First-principles data

We ran ωB97M-V//ωB97X-D3(BJ) on the gas-phase dissociation MgCp(iPr)⁺ → MgCp⁺ + iPr (remark: not checked against measurements) and found that its dissociation energy D_0 is 1.46 eV. We ran RPBE at r²SCAN's lattice on a pair made of As-site S and antisite Ga on the As sublattice in ZB gallium arsenide (charge 0, Cs symmetry, atom: the defect's S, with 4 Ga as neighbours) and found that its ωE (stiffest axis, all other atoms clamped, 64-site cell, 1 k-point) is 254 cm⁻¹. When the band of the bend of OH bonded to Al and Hf (one mode per cell) at the reacting site after the step O-H* + HfCl4 → O-HfCl3* + HCl on a-Al2O3 terminated by OH at an areal density of 7.2 nm⁻² (lateral cell size 1.1 nm²) is calculated with rev-vdW-DF2 (remark: such values missed their lab check in r2SCAN+rVV10; one small patch, and a learned potential made the glass; other bonds also changed, which the equation doesn't show; the product may have lower forms), the harmonic frequency is 842 cm⁻¹. We ran harmonic transition-state theory on RPBE//rev-vdW-DF2 on the reaction Me-amd* → CH3CNCH3* + CH3N* on Co/Si-terminated CoSi2(110) (Me-amd: N,N'-dimethylacetamidinate) and found that its log10 kf(200 °C) in s⁻¹ is 2.2, its log10 kf(300 °C) in s⁻¹ is 4.0, its log10 kf(400 °C) in s⁻¹ is 5.2 and its base-10 logarithm of the per-site reverse rate constant in s⁻¹ at 300 °C and unit coverages is -3.3. When gaseous AlCl2(NC4H8) (name: dichloro(pyrrolidino)aluminium) is calculated with binary-encounter-Bethe (BEB) theory on G0W0 levels//ωB97X-D3(BJ) (remark: this method missed its lab check), the maximum total electron-impact ionization cross section is 22.4 Å². We ran r²SCAN on Mn on Ga's site in wurtzite GaN (P63mc) (charge +2, 2 unpaired electrons) and found that its Mn off-site displacement Δr is 0.01 Å. When a Ga atom (bonded to 4 O; 2.60 Å from the defect) at interstitial H (charge -1; as a hydroxyl; nearest metals Zn at 2.4 Å, Ga at 2.4 Å, Ga at 2.4 Å, Zn at 2.5 Å and Ga at 2.6 Å) in non-crystalline Ga-Zn oxide of metal composition Ga:Zn = 2:1 is calculated with r²SCAN (remark: such values missed their lab check; a learned potential made the glass; metals trap two of the electrons; includes a lasting rearrangement of the glass), the C_Q(⁷¹Ga) is -18.9 MHz and the quadrupole asymmetry parameter η is 0.15. We ran rev-vdW-DF2 on an ordered monolayer of the amine C18H39N (R-NH2 → RNH2*, R = octadecyl) on bare Au(111) surface (surface density 5.49 molecules per nm², 2 in each cell) (remark: not checked against measurements; without the herringbone reconstruction) and found that its work function of the unfunctionalized surface is 5.47 eV. When heavily silicon-doped BP (F-43m, 1.3×10²¹ dopant atoms/cm³ on 3.12% of the boron sites) (periodic dopants in charge state q = 0, undoped lattice parameters from r2SCAN, w/o SOC) is calculated with TASK on r²SCAN geometries (remark: not checked against measurements), the zone-folding-corrected Fermi velocity ratio vF(doped)/vF(undoped band) is 0.98, the fraction of spectral weight remaining in the unfolded band at the Fermi surface (FS) is 97 %, the Si character of the band at the Fermi surface is 3.4 % and the site-projected band weight at the Fermi surface (replaced atom, before doping) is 1.2 %. We ran LDA on r²SCAN+rVV10 geometries on a short-circuited Pt(111)/Hf0.5Zr0.5O2(111)/Pt(111) capacitor with the film in the ferroelectric Pca2_1 phase (6 cation planes thick, ordered alloy, fcc Pt strained to fit the film, abrupt single-domain model, polarization counted from cubic fluorite, with La in place of all the outermost cations and 1/2 O removed for each outermost cation at its top interface) (remark: not checked against measurements; an electrode reconstructed) and found that its change in mean electron barrier of both interfaces on polarization reversal (Pup − P_down) is -0.13 eV and its energy per unit area for upward polarization relative to downward is 0.03 J/m2. When an α-In2Se3-type monolayer of Ga2SeTe2 (Te-Ga-Se-Ga-Te from the bottom) (in a form with sixfold metals and the middle anion centred (AbCaB), on its own relaxed lattice) is calculated with GGA-PBEsol (remark: not checked against measurements; the gap closes away from the polar form, so it's sensitive to the k-mesh), the relative energy with respect to the polar structure is 344.47 meV per 5-atom cell. We ran r²SCAN+rVV10 on an unsupported 5-cation-layer HfO2 (-111) slab cleaved from the monoclinic P21/c phase (4 O removed per 44 Å² of each surface, with 2 F added in place of each) (remark: not checked against measurements) and found that its surface stress σs parallel to the 6.69 Å side of the cell (+ tensile, − compressive) is -0.33 N/m, its diagonal component of the surface stress tensor perpendicular to the 6.69 Å lattice vector (tension taken as positive) is -1.36 N/m and its absolute off-diagonal component of the surface stress tensor, with one axis along the 6.69 Å cell edge is 0.59 N/m. When a Ga atom (bonded to 4 O; to 5 O without the defect; 2.27 Å from the defect) at an O vacancy holding one H (charge +1; as H on metal; the missing O was bonded to 3 Ga; nearest metals Ga at 1.8 Å, Ga at 2.2 Å, Ga at 2.3 Å, Ga at 3.1 Å and Ga at 3.6 Å) in amorphous Ga2O3 (a-Ga2O3) is calculated with r²SCAN (remark: such values missed their lab check; a learned potential made the glass), the C_Q(⁷¹Ga) is 18.4 MHz and the quadrupole asymmetry parameter η is 0.62. We ran LAK on r²SCAN geometries on Ga-site-doped InGaZnO4 (R3m, Ce/(Ce + Ga) = 6.25 at.%, N_Ce = 7.7×10²⁰ cm⁻³) (ordered uncharged dopants in a crystal with separate gallium and zinc layers, r2SCAN-optimized lattice of the undoped material, spin-orbit effects ignored) (remark: not checked against measurements; its carriers are neither clearly free nor bound) and found that its mean energy of the minority-spin Ce f level in the conduction band (above the valence band edge) is 4.35 eV, its bottom of the minority-spin Ce f level in the conduction band (above the valence band edge) is 4.08 eV, its top of the minority-spin Ce f level in the conduction band (above the valence band edge) is 5.10 eV, its filling of the minority-spin Ce f level in the conduction band is 0.0 % and its share on Ce of the minority-spin Ce f level in the conduction band is 86 %. We ran HSE06 on r²SCAN geometries on an O atom (bonded to 4 In at 2.09 to 2.27 Å) in amorphous In2O3 (defect-free, quenched sample 5) (remark: such values missed their lab check; a learned potential made the glass) and found that its nuclear quadrupole coupling constant C_Q of ¹⁷O is 3.25 MHz. We ran HSE on a pair made of Si-site Mg and Si-site B in beta-silicon nitride (charge -2, spin 1/2, about Cs symmetry, nucleus: N with 1 B at 1.56 Å, 1 Si at 1.74 Å and 1 Mg at 2.00 Å, with the most spin) and found that its nitrogen-14 hyperfine interaction tensor eigenvalue closest to zero is -10.5 MHz, its ¹⁴N HFC principal value Aii (second largest in magnitude) is -10.8 MHz, its principal ¹⁴N hyperfine coupling constant of largest magnitude is 104 MHz and its core contribution to A_iso(¹⁴N) is -37.5 MHz. We ran PBEsol on HSE06 geometries on Ga on Al's site next to Ti on Al's site in wurtzite AlN (P63mc) (charge 0, spin 1/2, about C1 symmetry, nucleus: Al with 4 N at 1.87 to 1.89 Å, 3.19 Å from the atom with the most spin) and found that its ²⁷Al nuclear quadrupole coupling constant (NQCC) is 1.74 MHz and its Voronoi atomic spin population ρ is 0.007 electrons. We ran r²SCAN ΔSCF on r²SCAN+rVV10 geometries on a surface Ti atom (bonded to 7 Si, and to O and C of the adsorbate; level with the adsorbate-free surface's top heavy atom) beside reacted Mo(CO)6 (split into C6MoO5 (on Si and Ti) and O (on Si and Ti)) on TiSi2(001) (Strukturbericht C54, clean surface) (coverage 0.64 × 10¹⁴ cm⁻²) (remark: its lab check passed, but had no case like this; the thin slab distorts; the surface is metastable, as it has a lower form; its calibration, in a metal, may not carry over; other products may be lower) and found that its Ti 2p3/2 binding energy (referenced to the Fermi level, calibrated to one measured line) is 454.03 eV. When B-site Rh in HfB2 (hafnium diboride) (P6/mmm, No. 191) (rich limits from the elemental reference phases or the onset of spontaneous vacancy formation, neglecting secondary compound phases) is calculated with r²SCAN (remark: not checked against measurements; may not be converged with the cell's size), the defect formation energy of dissolved Rh, Hf-rich chemical potentials, bulk Rh reference is 2.75 eV and the defect formation energy of dissolved Rh, B-rich chemical potentials, bulk Rh reference is 4.36 eV. When the aqueous cleavage of the Hf-O bond of HfF3-OHf(OH)3 (a cluster model of HfO2) by HCl (3 further explicit waters, etchant at 1 mol/L, its parts already together, a path on which the metal first binds the new group) is calculated with ωB97M-V/C-PCM//B3LYP-D4 (remark: this method missed its lab check; includes the metal's uptake of water; the metal may hold too few waters; forms with a further bridge, which can be much lower, were left out), the reactant-complex free energy at 25 °C, referenced to the free reactants is -164.3 kJ mol⁻¹, the activation free energy from the separated reactants to the first transition state (Hf–Cl bond formation) at 25 °C is -124.3 kJ mol⁻¹, the G(intermediate) − G(separated reactants) at 25 °C (bond intact, new non-aqua ligand on the metal) is -206.9 kJ mol⁻¹, the ΔG_TS2 relative to the free reactants (Hf-O breaking, T = 25 °C) is -134.4 kJ mol⁻¹ and the G_rel of the product complex (25 °C, reference: infinitely separated reactants) is -159.1 kJ mol⁻¹. We ran rev-vdW-DF2 on the band of the Si-O stretch of OH bonded to Si (mixed with the motion of the slab's own bonds; one mode per cell) at the reacting site after the step O-H* + O-Hf(NEtMe)3* → (O)2Hf(NEtMe)2* + HNEtMe (earlier: Hf(NEtMe)4 binds at O-H and loses NEtMe as HNEtMe) on a-SiO2 terminated by OH at an areal density of 4.1 nm⁻² (lateral cell size 1.5 nm²) (remark: one small patch, and a learned potential made the glass; the product may have lower forms) and found that its average length of the bonds undergoing the stretching vibration is 1.643 Å. We ran LAK on r²SCAN geometries on an O atom (bonded to 3 In and 1 Zn; 3.65 Å from the defect) at an O vacancy (charge +2; the missing O was bonded to 2 In and 1 Zn; nearest metals Zn at 1.9 Å, In at 2.2 Å, In at 2.3 Å, In at 3.2 Å and In at 3.5 Å) in In-Ga-Zn oxide (amorphous, 10:1:1 metal atomic ratio) (remark: such values missed their lab check; a learned potential made the glass; the sign means little, as η is near 1) and found that its nuclear quadrupole coupling constant C_Q of ¹⁷O is -1.78 MHz. We ran r²SCAN on Ta-site Co in anosovite-type tantalum(V) nitride (Wyckoff 4c, CN = 6 (N), d_avg = 2.08 Å) (remark: this charge state isn't settled) and found that its Bader charge of the Co atom in charge state -2 is 1.36 e. We ran r²SCAN+rVV10 on a short-circuited TiN(111)/Al0.67Sc0.33N(0001)/TiN(111) capacitor with a wurtzite film and Ti-terminated electrodes (8 cation planes thick, ordered alloy with zigzag chains of the rarer cation, rock-salt TiN strained to fit the film, abrupt single-domain model, with 1/3 N removed and 1/3 O added for each outermost cation at its top interface, polarized away from the top interface) (remark: not checked against measurements; the electrode is strained by up to 5.6%) and found that its ΔΦBn (top interface, vs. stoichiometric interface) is -0.33 eV.